We ran ωB97M-V/SMD//B3LYP-D4 on the third intermediate in the aqueous cleavage of the Si-N bond of Si(NH2)3-N(CH3)SiH3 (a cluster model of SiCN) by HF2⁻ (3 further explicit waters, etchant at 1 mol/L, associative path; at this point: adduct) and found that its WBI of the Si–N bond to the leaving group is 0.36, its intrinsic atomic orbital (IAO) charge on the Si center is 1.75 e, its IAO charge on the leaving N is -0.80 e and its Wiberg bond index of the newly formed Si–F bond is 0.48.

We ran HSE06 on r²SCAN geometries on an O atom (bonded to 3 In; 3.89 Å from the defect) at interstitial H (charge +1; as a hydroxyl; nearest metals Ga at 2.4 Å, In at 2.7 Å, In at 2.8 Å, Ga at 2.9 Å and Zn at 3.0 Å) in amorphous InGaZnO_x (In/Ga/Zn molar ratio 2/1/1) (remark: such values missed their lab check; a learned potential made the glass) and found that its ¹⁷O NMR quadrupolar coupling parameter C_Q is 5.15 MHz.

We ran r²SCAN+rVV10 on antipolar orthorhombic (Pbca) HfO2 with Ba on 3.12% of the cation sites and compensating vacancies on 1.56% of the O sites (clamped to the polar phase's (001) plane at 0% biaxial strain, in its own lowest orientation, one quasi-random Hf31BaO63 cell) (remark: not checked against measurements) and found that its smallest pseudocubic lattice constant is 5.019 Å, its intermediate-length cell edge in the pseudocubic setting is 5.070 Å and its largest of the three pseudocubic cell lengths is 5.253 Å.

We ran PBE0-D3(BJ)//ωB97X-D3(BJ) on the polar dissociation of an isolated Sc(NH2)2 molecule to Sc(NH2)⁺ and NH2⁻ by electron impact (remark: not checked against measurements) and found that its thermodynamic threshold (T = 0 K) is 9.34 eV.